At the r2SCAN+rVV10 level, the Ta<sub>2</sub>O<sub>5</sub>(110)/Pd(001) interface shows an interlayer distance at the interface of 1.96 angstrom.
According to r2SCAN+rVV10, Pt(001) on PbO(001) (litharge structure) has an interlayer distance at the interface of 2.15 angstrom.
At the r2SCAN+rVV10 level, the SrHfO<sub>3</sub>(001)/Co(0001) interface shows an interlayer distance at the interface of 1.83 angstrom.
At the r2SCAN+rVV10 level, the AlN(10−10)/Tl(0001) interface shows an interlayer distance at the interface of 2.56 angstrom.
At the r2SCAN+rVV10 level, Rh(111) on BaWO4(101) (scheelite structure) shows an interlayer distance at the interface of 2.26 angstrom.
At the r2SCAN+rVV10 level, the YF<sub>3</sub>(010)/TiN(001) interface shows an interlayer distance at the interface of 2.12 angstrom.
According to r2SCAN+rVV10, Ir(111) on AlPO4(10−12) (berlinite structure) has an interlayer distance at the interface of 1.98 angstrom.
At the r2SCAN+rVV10 level, Pt(111) on MgCO3(10−14) (calcite structure) shows an interlayer distance at the interface of 2.45 angstrom.
According to r2SCAN+rVV10, the AlN(11−20)/Be(0001) interface has an interlayer distance at the interface of 1.97 angstrom.
At the r2SCAN+rVV10 level, the rutile-type TiO<sub>2</sub>(101)/Rh(111) interface shows an interlayer distance at the interface of 1.72 angstrom.
At the r2SCAN+rVV10 level, the HfSiO<sub>4</sub>(101)/Cu<sub>3</sub>Au(111) interface shows an interlayer distance at the interface of 2.29 angstrom.
At the r2SCAN+rVV10 level, the CeO<sub>2</sub>(111)/Ir(111) interface shows an interlayer distance at the interface of 2.01 angstrom.
According to r2SCAN+rVV10, the SrF<sub>2</sub>(111)/Sn(100) interface has an interlayer distance at the interface of 2.84 angstrom.
At the r2SCAN+rVV10 level, the diamond-type C(001)/TiN(001) interface shows an interlayer distance at the interface of 2.10 angstrom.
At the r2SCAN+rVV10 level, Sb(0001) on ZnO(10−10) (wurtzite structure) shows an interlayer distance at the interface of 2.34 angstrom.
At the r2SCAN+rVV10 level, the NbSi<sub>2</sub>(0001)/Zr(0001) interface shows an interlayer distance at the interface of 2.27 angstrom.
At the r2SCAN+rVV10 level, the YF<sub>3</sub>(010)/In(101) interface shows an interlayer distance at the interface of 2.95 angstrom.
At the r2SCAN+rVV10 level, the β-gallia-type Al<sub>2</sub>O<sub>3</sub>(100)/Ag(001) interface shows an interlayer distance at the interface of 2.73 angstrom.
At the r2SCAN+rVV10 level, the RuO<sub>2</sub>(101)/RuAl(110) interface shows an interlayer distance at the interface of 1.25 angstrom.
At the r2SCAN+rVV10 level, the Si-terminated W<sub>5</sub>Si<sub>3</sub>(110)/Rh(001) interface shows an interlayer distance at the interface of 1.15 angstrom.
According to r2SCAN+rVV10, Tl(0001) on GaN(11−20) (wurtzite structure) has an interlayer distance at the interface of 2.47 angstrom.
At the r2SCAN+rVV10 level, the SrF<sub>2</sub>(111)/Nb(110) interface shows an interlayer distance at the interface of 2.37 angstrom.
At the r2SCAN+rVV10 level, W(110) on Nb2O5(110) (B-type pentoxide structure) shows an interlayer distance at the interface of 1.36 angstrom.
According to r2SCAN+rVV10, Au(001) on La-ended La2SiO5(010) (X1 oxyorthosilicate structure) has an interlayer distance at the interface of 2.30 angstrom.